| Crystal | Symmetry | Functional | Remark | Result |
|---|---|---|---|---|
| Bi2Te3 | C2/m | r2SCAN+D3(BJ) | - | highest zone-centre vibration of the computed cell 147.6 cm⁻¹ |
| seifertite (SiO2) | - | r2SCAN+D3(BJ)-ATM | - | highest zone-centre vibration of the computed cell 938.9 cm⁻¹ |
| KBeBr3 | Cmc21 | r2SCAN meta-GGA | - | highest zone-centre vibration of the computed cell 539.1 cm⁻¹ |
| MgBe3H4F4 | C2 | r2SCAN meta-GGA | - | highest zone-centre vibration of the computed cell 2087 cm⁻¹ |
| BeRbBr2Cl | Cmc2_1 | PET-OMat-S (machine-learned potential) | doubtful: it relaxed to a cell whose proportions differ from the given one's by over 8% | highest zone-centre vibration of the computed cell 549.0 cm⁻¹; energy of mixing from RbBeCl3 and RbBeBr3 in the Cmc21 structure -2.945 meV/atom |
| CuRhTe4 | P2/m | PET-OMat-S (machine-learned potential) | - | highest zone-centre vibration of the computed cell 209.8 cm⁻¹ |
| CdSrBaSb2 | Cm | HSE06 hybrid DFT | - | highest zone-centre vibration of the computed cell 143.4 cm⁻¹; energy of mixing from Ba2CdSb2 and Sr2CdSb2 in the Cmc21 structure 4.846 meV/atom |
| VY2AsO8 | I-4m2 | DFT (PBEsol) | - | highest zone-centre vibration of the computed cell 896.0 cm⁻¹; energy of mixing from YVO4 and YAsO4 in the I41/amd structure -0.222 meV/atom; shear modulus (Hill average) 53.75 GPa; Young's modulus (Hill average) 142.6 GPa; Poisson's ratio (Hill average) 0.327; longitudinal speed of sound in a polycrystal 6.775 km/s |
| ZrSe2 | R-3m | r2SCAN+D3(BJ) | - | highest zone-centre vibration of the computed cell 260.7 cm⁻¹ |
| ZrTiS4 | Cm | rVV10 | - | highest zone-centre vibration of the computed cell 348.5 cm⁻¹ |
| NbTaBaO6 | Cm | r2SCAN meta-GGA | - | highest zone-centre vibration of the computed cell 850.4 cm⁻¹; energy of mixing from BaTa2O6 and BaNb2O6 in the C2/m structure -0.148 meV/atom |
| AgNa3Br3I | Pm-3m | HSE06 hybrid DFT | - | highest zone-centre vibration of the computed cell 190.1 cm⁻¹ |
| Mg2SO | Cmmm | r2SCAN+D3(BJ) | - | highest zone-centre vibration of the computed cell 557.8 cm⁻¹; energy of mixing from MgS and MgO in the P42/mnm structure 71.17 meV/atom |
| ZnMn3O4 | P-43m | HISS | not the ground state | highest zone-centre vibration of the computed cell 545.2 cm⁻¹; largest spin moment on one atom 4.318 μB; energy of mixing from ZnO and MnO in the F-43m structure -4.917 meV/atom |
| SnSe | P2_1/m | r2SCAN+rVV10 | - | highest zone-centre vibration of the computed cell 164.5 cm⁻¹ |
| Ba2Cs2AsSb | P4mm | DFT (PBEsol) | - | highest zone-centre vibration of the computed cell 122.3 cm⁻¹ |